Relaxed structures from a DFT study of Co at the coincidence interface of Rh(111) with TiN(001)

They can include metastable forms and reference structures, such as a clean host or a free molecule. Learned potentials proposed many of the starting structures, and made any amorphous part.

A periodic cell (CoN44Rh95Ti44, net moment 3 μB), relaxed in r2SCAN with the first 38 atoms held:
184
Lattice="-2.6874 9.3093 0 -10.7495 0 0 0.4083 1.3822 21.9983" pbc="T T T"
N -6.881 10.196 18.382
Ti -6.222 1.343 18.542
N -8.317 1.757 18.542
N -1.761 2.547 18.546
Ti -3.831 2.932 18.534
N -5.904 3.469 18.491
Ti -7.936 3.831 18.547
N -10.029 4.297 18.529
N -3.457 5.067 18.523
Ti -5.543 5.539 18.524
N -7.606 6.022 18.494
N -11.761 6.814 18.474
N -5.158 7.612 18.507
Ti -7.256 8.15 18.543
N -9.307 8.539 18.509
Ti -4.852 9.744 18.547
Ti -10.439 2.173 18.62
Ti -1.404 4.754 18.635
Ti -9.648 6.369 18.592
Ti -3.11 7.27 18.577
Ti -11.348 8.917 18.623
N -2.752 9.334 18.558
Rh -2.211 2.111 20.636
Rh -3.568 4.478 20.612
Rh -7.611 6.613 20.608
Rh -4.902 6.829 20.635
Rh -8.946 8.991 20.632
Rh -7.676 2.021 20.659
Rh -6.253 4.283 20.658
Rh -3.489 9.085 20.696
Rh -4.891 2.052 20.825
Rh -9.053 4.38 20.77
Rh -6.227 9.084 20.819
Rh -2.175 6.724 20.885
Rh -10.283 2.064 21.022
Rh -0.878 4.394 21.004
Rh -10.323 6.718 20.964
Rh -11.631 9.037 21.001
Rh -6.693 4.532 0.9
Rh -8.052 6.857 0.94
Rh -8.053 2.216 0.958
Rh -5.348 2.228 0.96
Rh -2.687 2.232 1.026
Rh -9.371 4.554 1.047
Rh -4.02 4.581 0.964
Rh -5.344 6.902 0.975
Rh -9.408 9.185 0.954
Rh -6.692 9.218 0.988
Rh -10.704 6.895 1.123
Rh -2.661 6.871 1.102
Rh -12.044 9.22 1.147
Rh -4.02 9.202 1.055
Rh -10.702 2.226 1.16
Rh -1.306 4.548 1.157
Rh -5.373 3.771 3.138
Rh -6.709 6.092 3.146
Rh -6.701 1.446 3.175
Rh -4.038 1.444 3.173
Rh -1.338 1.441 3.236
Rh -8.026 3.775 3.189
Rh -2.697 3.772 3.22
Rh -9.361 6.105 3.245
Rh -4.043 6.101 3.195
Rh -8.053 8.423 3.178
Rh -5.381 8.427 3.187
Rh -2.666 8.425 3.247
Rh -9.352 1.453 3.29
Rh -10.699 3.779 3.281
Rh -12.058 6.105 3.274
Rh -10.702 8.437 3.279
Rh -10.72 0.674 5.414
Rh -5.394 0.668 5.402
Rh -2.692 0.661 5.368
Rh -6.721 2.992 5.411
Rh -4.049 2.992 5.367
Rh -1.327 2.998 5.382
Rh -8.057 5.322 5.447
Rh -5.394 5.323 5.364
Rh -2.676 5.318 5.374
Rh -4.021 7.644 5.367
Rh -12.059 7.657 5.44
Rh -6.739 7.652 5.378
Rh -8.035 0.672 5.504
Rh -9.37 3.002 5.478
Rh -10.716 5.335 5.468
Rh -9.391 7.657 5.5
Rh -2.684 2.218 7.504
Rh -1.343 4.543 7.545
Rh -4.037 4.555 7.498
Rh -5.383 6.89 7.503
Rh -2.679 6.865 7.532
Rh -6.741 9.211 7.545
Rh -4.028 9.188 7.521
Rh -10.748 2.212 7.585
Rh -5.393 2.216 7.574
Rh -6.726 4.534 7.601
Rh -9.38 4.563 7.72
Rh -10.739 6.9 7.711
Rh -8.064 6.868 7.686
Rh -12.096 9.218 7.66
Rh -8.041 2.225 7.768
Rh -9.392 9.197 7.787
Rh -1.342 1.421 9.742
Co -9.484 1.462 9.73
Rh -3.999 1.456 9.704
Rh -5.327 3.776 9.732
Rh -2.685 3.757 9.715
Rh -4.052 6.087 9.696
Rh -5.373 8.415 9.686
Rh -10.826 3.743 9.75
Rh -6.669 6.073 9.777
Rh -1.425 6.066 9.766
Rh -2.74 8.413 9.771
Rh -7.977 8.38 10.009
Rh -6.679 1.429 10.074
Rh -8.112 3.733 10.103
Rh -9.468 6.114 10.098
Rh -10.872 8.515 10.061
Ti -1.729 2.632 12.011
Ti -3.431 5.088 11.97
Ti -5.113 7.576 12.005
Ti -4.124 0.835 12.074
Ti -5.865 3.415 12.09
Ti -10.063 4.263 12.098
Ti -7.597 5.968 12.118
Ti -11.796 6.844 12.084
Ti -2.746 9.426 12.095
N -6.263 1.325 12.189
Ti -8.364 1.745 12.165
N -7.964 3.854 12.21
N -9.675 6.37 12.201
N -7.246 8.08 12.171
Ti -9.325 8.531 12.168
N -11.38 8.925 12.172
N -10.395 2.153 12.283
N -3.798 3.001 12.303
N -1.374 4.704 12.33
N -5.507 5.52 12.298
N -3.081 7.226 12.304
N -4.782 9.775 12.277
N -6.865 10.195 14.244
Ti -6.256 1.328 14.293
N -8.335 1.737 14.276
Ti -10.424 2.17 14.331
N -1.732 2.581 14.301
Ti -3.791 3.002 14.284
N -5.889 3.427 14.27
Ti -7.973 3.859 14.31
N -10.049 4.277 14.284
Ti -1.377 4.718 14.303
N -3.443 5.116 14.312
Ti -5.514 5.539 14.293
N -7.604 5.968 14.265
Ti -9.687 6.375 14.3
N -11.758 6.817 14.275
Ti -3.09 7.238 14.295
N -5.158 7.655 14.269
Ti -7.231 8.079 14.288
N -9.316 8.507 14.262
Ti -11.401 8.919 14.316
N -2.714 9.352 14.285
Ti -4.779 9.765 14.288
N -6.264 1.325 16.415
Ti -8.344 1.735 16.403
Ti -1.736 2.58 16.44
N -3.814 3.003 16.435
Ti -5.894 3.448 16.389
N -7.972 3.86 16.432
Ti -10.049 4.275 16.437
Ti -3.44 5.104 16.446
N -5.524 5.543 16.436
Ti -7.61 6.001 16.392
N -9.681 6.4 16.433
Ti -11.758 6.817 16.435
Ti -5.156 7.635 16.405
N -7.237 8.088 16.416
Ti -9.318 8.526 16.377
Ti -2.719 9.354 16.426
N -4.792 9.766 16.438
Ti -6.863 10.186 16.359
N -10.414 2.158 16.478
N -1.371 4.69 16.477
N -3.083 7.229 16.458
N -11.394 8.937 16.45

A periodic cell (CoN44Rh95Ti44, net moment 2.6 μB), relaxed in r2SCAN with the first 38 atoms held:
184
Lattice="-2.6874 9.3093 0 -10.7495 0 0 0.4083 1.3822 21.9983" pbc="T T T"
N -6.881 10.196 18.382
Ti -6.222 1.343 18.542
N -8.317 1.757 18.542
N -1.761 2.547 18.546
Ti -3.831 2.932 18.534
N -5.904 3.469 18.491
Ti -7.936 3.831 18.547
N -10.029 4.297 18.529
N -3.457 5.067 18.523
Ti -5.543 5.539 18.524
N -7.606 6.022 18.494
N -11.761 6.814 18.474
N -5.158 7.612 18.507
Ti -7.256 8.15 18.543
N -9.307 8.539 18.509
Ti -4.852 9.744 18.547
Ti -10.439 2.173 18.62
Ti -1.404 4.754 18.635
Ti -9.648 6.369 18.592
Ti -3.11 7.27 18.577
Ti -11.348 8.917 18.623
N -2.752 9.334 18.558
Rh -2.211 2.111 20.636
Rh -3.568 4.478 20.612
Rh -7.611 6.613 20.608
Rh -4.902 6.829 20.635
Rh -8.946 8.991 20.632
Rh -7.676 2.021 20.659
Rh -6.253 4.283 20.658
Rh -3.489 9.085 20.696
Rh -4.891 2.052 20.825
Rh -9.053 4.38 20.77
Rh -6.227 9.084 20.819
Rh -2.175 6.724 20.885
Rh -10.283 2.064 21.022
Rh -0.878 4.394 21.004
Rh -10.323 6.718 20.964
Rh -11.631 9.037 21.001
Rh -6.695 4.53 0.903
Rh -8.053 6.851 0.94
Rh -8.054 2.212 0.959
Rh -5.35 2.223 0.963
Rh -2.69 2.227 1.026
Rh -4.021 4.578 0.96
Rh -5.346 6.898 0.976
Rh -9.408 9.181 0.954
Rh -6.694 9.214 0.99
Rh -9.373 4.548 1.054
Rh -10.704 6.89 1.124
Rh -2.662 6.867 1.103
Rh -12.045 9.215 1.148
Rh -4.021 9.197 1.054
Rh -10.704 2.221 1.16
Rh -1.308 4.541 1.155
Rh -5.371 3.767 3.136
Rh -6.699 1.44 3.179
Rh -4.038 1.439 3.178
Rh -1.34 1.436 3.236
Rh -8.026 3.768 3.196
Rh -2.699 3.767 3.22
Rh -9.363 6.099 3.249
Rh -6.711 6.087 3.15
Rh -4.041 6.095 3.196
Rh -8.053 8.417 3.178
Rh -5.38 8.422 3.186
Rh -2.666 8.42 3.25
Rh -9.352 1.448 3.286
Rh -10.702 3.773 3.285
Rh -12.058 6.098 3.273
Rh -10.702 8.429 3.279
Rh -10.725 0.667 5.412
Rh -5.389 0.659 5.41
Rh -2.693 0.652 5.37
Rh -6.724 2.983 5.417
Rh -4.049 2.983 5.371
Rh -1.326 2.988 5.386
Rh -5.391 5.31 5.364
Rh -2.672 5.311 5.375
Rh -6.735 7.635 5.369
Rh -4.022 7.635 5.369
Rh -8.03 0.665 5.495
Rh -9.373 2.996 5.479
Rh -10.716 5.33 5.472
Rh -8.055 5.313 5.454
Rh -9.383 7.647 5.501
Rh -12.058 7.658 5.452
Rh -2.693 2.204 7.525
Rh -4.031 4.547 7.499
Rh -1.343 4.529 7.547
Rh -5.386 6.878 7.504
Rh -2.681 6.853 7.535
Rh -4.024 9.183 7.521
Rh -10.754 2.212 7.577
Rh -5.383 2.196 7.604
Rh -6.721 4.523 7.605
Rh -12.087 9.203 7.637
Rh -6.733 9.197 7.552
Rh -8.03 2.219 7.742
Rh -9.378 4.553 7.726
Rh -10.733 6.889 7.714
Rh -8.06 6.859 7.694
Rh -9.384 9.184 7.777
Co -4.002 1.431 9.576
Rh -5.31 3.758 9.723
Rh -2.702 3.75 9.718
Rh -4.047 6.077 9.7
Rh -5.362 8.42 9.677
Rh -9.495 1.422 9.813
Rh -1.386 1.411 9.771
Rh -10.837 3.731 9.766
Rh -1.421 6.049 9.773
Rh -6.655 6.059 9.782
Rh -2.733 8.396 9.776
Rh -7.926 8.393 10.021
Rh -10.833 8.461 10.044
Rh -6.595 1.414 10.095
Rh -8.074 3.743 10.09
Rh -9.455 6.11 10.097
Ti -1.723 2.645 12.032
Ti -3.434 5.091 11.984
Ti -5.108 7.579 12.007
Ti -4.127 0.851 12.148
Ti -8.364 1.754 12.113
Ti -5.872 3.423 12.101
Ti -10.067 4.27 12.104
Ti -7.598 5.971 12.118
Ti -11.799 6.845 12.087
Ti -2.74 9.444 12.104
N -6.266 1.327 12.193
N -7.966 3.857 12.206
N -9.674 6.375 12.202
N -7.249 8.089 12.159
Ti -9.33 8.528 12.167
N -11.377 8.918 12.177
N -10.415 2.186 12.315
N -3.801 2.988 12.283
N -1.376 4.711 12.335
N -5.509 5.524 12.293
N -3.079 7.232 12.302
N -4.784 9.787 12.252
N -6.865 10.197 14.237
Ti -6.269 1.33 14.288
N -8.338 1.74 14.274
Ti -10.42 2.176 14.335
N -1.736 2.587 14.306
Ti -3.795 3.01 14.289
N -5.89 3.431 14.267
Ti -7.974 3.856 14.312
N -10.049 4.284 14.289
Ti -1.377 4.723 14.31
N -3.445 5.119 14.306
Ti -5.517 5.547 14.293
N -7.604 5.971 14.264
Ti -9.687 6.381 14.303
N -11.758 6.822 14.278
Ti -3.089 7.242 14.295
N -5.158 7.661 14.264
Ti -7.23 8.082 14.283
N -9.317 8.51 14.262
Ti -11.401 8.924 14.315
N -2.713 9.358 14.285
Ti -4.776 9.769 14.29
Ti -6.864 10.191 16.346
N -6.266 1.327 16.413
Ti -8.343 1.736 16.412
Ti -1.738 2.582 16.44
N -3.816 3.005 16.433
Ti -5.896 3.451 16.386
N -7.973 3.861 16.433
Ti -10.048 4.277 16.439
Ti -3.441 5.105 16.444
N -5.525 5.545 16.435
Ti -7.61 6.003 16.391
N -9.681 6.402 16.434
Ti -11.758 6.82 16.436
Ti -5.156 7.637 16.404
N -7.238 8.088 16.413
Ti -9.319 8.526 16.379
Ti -2.721 9.356 16.427
N -4.792 9.767 16.435
N -10.414 2.161 16.48
N -1.372 4.692 16.479
N -3.084 7.231 16.457
N -11.394 8.939 16.451

A periodic cell (CoN44Rh95Ti44, net moment 2.9 μB), relaxed in r2SCAN with the first 38 atoms held:
184
Lattice="-2.6874 9.3093 0 -10.7495 0 0 0.4083 1.3822 21.9983" pbc="T T T"
N -6.881 10.196 18.382
Ti -6.222 1.343 18.542
N -8.317 1.757 18.542
N -1.761 2.547 18.546
Ti -3.831 2.932 18.534
N -5.904 3.469 18.491
Ti -7.936 3.831 18.547
N -10.029 4.297 18.529
N -3.457 5.067 18.523
Ti -5.543 5.539 18.524
N -7.606 6.022 18.494
N -11.761 6.814 18.474
N -5.158 7.612 18.507
Ti -7.256 8.15 18.543
N -9.307 8.539 18.509
Ti -4.852 9.744 18.547
Ti -10.439 2.173 18.62
Ti -1.404 4.754 18.635
Ti -9.648 6.369 18.592
Ti -3.11 7.27 18.577
Ti -11.348 8.917 18.623
N -2.752 9.334 18.558
Rh -2.211 2.111 20.636
Rh -3.568 4.478 20.612
Rh -7.611 6.613 20.608
Rh -4.902 6.829 20.635
Rh -8.946 8.991 20.632
Rh -7.676 2.021 20.659
Rh -6.253 4.283 20.658
Rh -3.489 9.085 20.696
Rh -4.891 2.052 20.825
Rh -9.053 4.38 20.77
Rh -6.227 9.084 20.819
Rh -2.175 6.724 20.885
Rh -10.283 2.064 21.022
Rh -0.878 4.394 21.004
Rh -10.323 6.718 20.964
Rh -11.631 9.037 21.001
Rh -6.687 4.533 0.899
Rh -8.045 6.857 0.94
Rh -8.046 2.217 0.957
Rh -5.341 2.228 0.959
Rh -2.682 2.232 1.025
Rh -9.363 4.555 1.044
Rh -4.013 4.583 0.96
Rh -5.337 6.902 0.975
Rh -9.4 9.185 0.957
Rh -6.685 9.218 0.988
Rh -10.697 6.895 1.121
Rh -2.654 6.87 1.105
Rh -12.037 9.218 1.145
Rh -4.013 9.2 1.056
Rh -10.696 2.225 1.156
Rh -1.3 4.546 1.153
Rh -5.359 3.772 3.133
Rh -6.698 6.091 3.145
Rh -6.688 1.446 3.174
Rh -4.026 1.444 3.172
Rh -1.329 1.442 3.234
Rh -8.014 3.775 3.191
Rh -2.687 3.772 3.217
Rh -9.349 6.105 3.242
Rh -4.032 6.099 3.197
Rh -8.039 8.423 3.179
Rh -5.37 8.427 3.188
Rh -2.656 8.425 3.249
Rh -9.342 1.454 3.277
Rh -10.691 3.778 3.275
Rh -12.045 6.104 3.272
Rh -10.691 8.436 3.278
Rh -10.708 0.674 5.407
Rh -5.376 0.665 5.404
Rh -2.678 0.66 5.369
Rh -6.707 2.991 5.415
Rh -4.034 2.994 5.366
Rh -1.31 2.997 5.384
Rh -8.037 5.322 5.443
Rh -5.378 5.322 5.362
Rh -2.661 5.319 5.37
Rh -6.722 7.65 5.381
Rh -4.007 7.642 5.369
Rh -12.045 7.662 5.446
Rh -8.017 0.67 5.482
Rh -9.356 3.006 5.46
Rh -10.699 5.339 5.459
Rh -9.371 7.652 5.497
Rh -2.666 2.22 7.505
Rh -1.319 4.542 7.54
Rh -4.017 4.56 7.498
Rh -5.367 6.885 7.509
Rh -2.663 6.857 7.533
Rh -6.719 9.206 7.55
Rh -4.004 9.188 7.52
Rh -10.723 2.223 7.564
Rh -5.369 2.216 7.573
Rh -6.715 4.526 7.614
Rh -12.067 9.209 7.625
Rh -8.005 2.23 7.727
Rh -9.356 4.56 7.721
Rh -10.717 6.896 7.709
Rh -8.04 6.863 7.685
Rh -9.368 9.192 7.785
Rh -1.314 1.43 9.739
Rh -3.977 1.453 9.702
Rh -5.305 3.765 9.731
Rh -2.663 3.759 9.719
Rh -4.031 6.085 9.694
Rh -5.345 8.418 9.694
Rh -9.434 1.462 9.796
Rh -10.787 3.738 9.758
Rh -6.664 6.056 9.785
Rh -1.392 6.056 9.766
Rh -2.708 8.402 9.769
Rh -7.949 8.371 10.019
Rh -10.816 8.47 10.035
Rh -6.663 1.451 10.075
Co -8.042 3.766 10.051
Rh -9.423 6.088 10.088
Ti -1.736 2.631 12.007
Ti -3.438 5.082 11.974
Ti -5.116 7.58 12.016
Ti -4.132 0.843 12.072
Ti -8.368 1.768 12.117
Ti -5.882 3.424 12.081
Ti -10.07 4.265 12.086
Ti -7.605 5.95 12.116
Ti -11.807 6.847 12.086
Ti -2.747 9.443 12.076
N -6.271 1.329 12.185
N -7.981 3.846 12.207
N -9.679 6.369 12.197
N -7.251 8.084 12.166
Ti -9.331 8.525 12.165
N -11.382 8.915 12.178
N -10.429 2.179 12.321
N -3.806 3.001 12.306
N -1.384 4.703 12.334
N -5.513 5.525 12.293
N -3.084 7.23 12.302
N -4.787 9.779 12.285
N -6.871 10.196 14.244
Ti -6.268 1.329 14.287
N -8.342 1.738 14.277
Ti -10.424 2.172 14.33
N -1.741 2.583 14.312
Ti -3.803 3.002 14.284
N -5.896 3.429 14.268
Ti -7.979 3.855 14.313
N -10.054 4.28 14.291
Ti -1.38 4.716 14.305
N -3.449 5.117 14.311
Ti -5.52 5.54 14.293
N -7.609 5.968 14.264
Ti -9.691 6.377 14.298
N -11.761 6.818 14.276
Ti -3.091 7.241 14.295
N -5.161 7.656 14.268
Ti -7.236 8.08 14.283
N -9.321 8.509 14.259
Ti -11.404 8.925 14.312
N -2.718 9.355 14.286
Ti -4.781 9.768 14.288
N -6.268 1.325 16.413
Ti -8.346 1.739 16.41
Ti -1.74 2.581 16.444
N -3.817 3.003 16.435
Ti -5.9 3.448 16.388
N -7.975 3.86 16.441
Ti -10.048 4.277 16.44
Ti -3.443 5.106 16.445
N -5.526 5.544 16.435
Ti -7.613 5.998 16.39
N -9.683 6.401 16.433
Ti -11.76 6.817 16.434
Ti -5.159 7.637 16.404
N -7.24 8.089 16.413
Ti -9.321 8.526 16.376
N -11.396 8.938 16.45
Ti -2.72 9.352 16.432
N -4.794 9.766 16.439
Ti -6.868 10.189 16.36
N -10.417 2.159 16.482
N -1.374 4.691 16.479
N -3.085 7.23 16.458

A periodic cell (CoN44Rh95Ti44, net moment 3.3 μB), relaxed in r2SCAN with the first 38 atoms held:
184
Lattice="-2.6874 9.3093 0 -10.7495 0 0 0.4083 1.3822 21.9983" pbc="T T T"
N -6.881 10.196 18.382
Ti -6.222 1.343 18.542
N -8.317 1.757 18.542
N -1.761 2.547 18.546
Ti -3.831 2.932 18.534
N -5.904 3.469 18.491
Ti -7.936 3.831 18.547
N -10.029 4.297 18.529
N -3.457 5.067 18.523
Ti -5.543 5.539 18.524
N -7.606 6.022 18.494
N -11.761 6.814 18.474
N -5.158 7.612 18.507
Ti -7.256 8.15 18.543
N -9.307 8.539 18.509
Ti -4.852 9.744 18.547
Ti -10.439 2.173 18.62
Ti -1.404 4.754 18.635
Ti -9.648 6.369 18.592
Ti -3.11 7.27 18.577
Ti -11.348 8.917 18.623
N -2.752 9.334 18.558
Rh -2.211 2.111 20.636
Rh -3.568 4.478 20.612
Rh -7.611 6.613 20.608
Rh -4.902 6.829 20.635
Rh -8.946 8.991 20.632
Rh -7.676 2.021 20.659
Rh -6.253 4.283 20.658
Rh -3.489 9.085 20.696
Rh -4.891 2.052 20.825
Rh -9.053 4.38 20.77
Rh -6.227 9.084 20.819
Rh -2.175 6.724 20.885
Rh -10.283 2.064 21.022
Rh -0.878 4.394 21.004
Rh -10.323 6.718 20.964
Rh -11.631 9.037 21.001
Rh -6.695 4.529 0.908
Rh -8.055 6.85 0.936
Rh -8.054 2.209 0.965
Rh -5.351 2.221 0.961
Rh -2.692 2.225 1.024
Rh -9.376 4.546 1.048
Rh -4.021 4.576 0.958
Rh -5.346 6.897 0.973
Rh -9.409 9.178 0.954
Rh -6.697 9.211 0.993
Rh -10.707 6.889 1.123
Rh -2.664 6.866 1.103
Rh -12.047 9.212 1.147
Rh -4.023 9.195 1.054
Rh -10.709 2.218 1.162
Rh -1.31 4.541 1.154
Rh -5.371 3.76 3.137
Rh -6.712 6.078 3.137
Rh -6.702 1.438 3.179
Rh -4.039 1.433 3.178
Rh -1.341 1.435 3.234
Rh -8.029 3.765 3.192
Rh -2.7 3.762 3.221
Rh -9.363 6.097 3.244
Rh -4.045 6.093 3.195
Rh -8.054 8.414 3.182
Rh -5.385 8.418 3.189
Rh -9.355 1.445 3.284
Rh -10.704 3.772 3.283
Rh -12.061 6.095 3.272
Rh -10.704 8.428 3.28
Rh -2.67 8.418 3.25
Rh -5.378 0.641 5.428
Rh -2.698 0.639 5.384
Rh -10.727 0.666 5.413
Rh -6.722 2.98 5.421
Rh -4.048 2.974 5.367
Rh -1.329 2.984 5.388
Rh -8.055 5.312 5.444
Rh -5.395 5.311 5.362
Rh -2.677 5.309 5.376
Rh -6.736 7.645 5.379
Rh -4.025 7.634 5.369
Rh -8.029 0.661 5.494
Rh -9.374 2.991 5.473
Rh -10.717 5.328 5.47
Rh -9.385 7.643 5.494
Rh -12.061 7.656 5.452
Rh -2.699 2.191 7.506
Rh -4.038 4.541 7.497
Rh -1.347 4.528 7.549
Rh -2.688 6.849 7.535
Rh -5.394 6.901 7.497
Co -6.743 9.205 7.53
Rh -4.027 9.179 7.52
Rh -10.752 2.215 7.572
Rh -5.382 2.187 7.572
Rh -6.723 4.532 7.597
Rh -12.09 9.196 7.636
Rh -8.023 2.217 7.733
Rh -9.376 4.557 7.724
Rh -10.737 6.882 7.714
Rh -8.052 6.875 7.667
Rh -9.379 9.181 7.776
Rh -5.412 8.429 9.649
Rh -4.011 1.418 9.669
Rh -2.702 3.745 9.722
Rh -5.331 3.763 9.724
Rh -4.061 6.076 9.692
Rh -9.487 1.421 9.799
Rh -1.363 1.419 9.753
Rh -10.836 3.728 9.762
Rh -1.434 6.049 9.769
Rh -6.672 6.07 9.771
Rh -2.756 8.383 9.783
Rh -10.855 8.445 10.045
Rh -7.994 8.377 9.958
Rh -6.671 1.406 10.071
Rh -8.086 3.752 10.087
Rh -9.477 6.099 10.093
Ti -1.726 2.643 12.025
Ti -3.432 5.095 11.974
Ti -5.11 7.585 11.973
Ti -4.124 0.84 12.085
Ti -8.365 1.756 12.117
Ti -5.868 3.419 12.096
Ti -10.067 4.269 12.105
Ti -7.594 5.977 12.114
Ti -11.795 6.845 12.092
Ti -2.742 9.449 12.09
N -6.265 1.329 12.184
N -7.965 3.857 12.205
N -9.669 6.375 12.201
N -7.237 8.085 12.178
Ti -9.321 8.529 12.155
N -11.374 8.918 12.178
N -10.415 2.187 12.315
N -3.8 3.003 12.295
N -1.375 4.712 12.332
N -5.506 5.528 12.295
N -3.076 7.237 12.293
N -4.781 9.78 12.273
N -6.865 10.2 14.24
Ti -6.264 1.326 14.29
N -8.337 1.74 14.274
Ti -10.42 2.173 14.333
N -1.736 2.587 14.306
Ti -3.795 3.006 14.284
N -5.889 3.431 14.267
Ti -7.972 3.859 14.31
N -10.048 4.285 14.289
Ti -1.378 4.723 14.308
N -3.444 5.122 14.308
Ti -5.513 5.548 14.289
N -7.602 5.972 14.264
Ti -9.683 6.384 14.3
N -11.757 6.823 14.276
Ti -3.091 7.249 14.289
N -5.155 7.66 14.269
Ti -7.227 8.082 14.285
N -9.314 8.511 14.257
Ti -11.398 8.924 14.312
N -2.713 9.359 14.284
Ti -4.777 9.77 14.289
N -6.265 1.327 16.413
Ti -8.342 1.737 16.41
Ti -1.738 2.582 16.44
N -3.815 3.005 16.433
Ti -5.895 3.449 16.386
N -7.972 3.862 16.431
Ti -10.048 4.277 16.438
Ti -3.441 5.108 16.444
N -5.524 5.546 16.435
Ti -7.61 6.004 16.391
N -9.68 6.402 16.433
Ti -11.757 6.819 16.434
Ti -5.156 7.639 16.407
N -7.236 8.09 16.417
Ti -9.317 8.528 16.377
N -11.394 8.939 16.449
Ti -2.719 9.355 16.429
N -4.792 9.767 16.437
Ti -6.865 10.188 16.355
N -10.413 2.161 16.48
N -1.372 4.693 16.477
N -3.083 7.231 16.455
